First-principles data

With PBEsol at r2SCAN's lattice, we obtain for N on Si's site next to Sb on Si's site in diamond cubic Si (space group Fd-3m) (charge 0, C3v symmetry) an average N–Si bond length (3 bonds of the defect N, 64-site supercell, single k-point) of 1.840 Å.